Computed values

InGaS₃ (Cm, no. 8), +1.5% (010) biaxial strain by LDA => hole effective mass (harmonic mean over directions) 0.960 m0, strain energy 3.590 meV/atom, average in-plane stress (tensile positive) 1.956 GPa